1. CaGeSe2 (#6): HSE06 calculated band gap 1.14 eV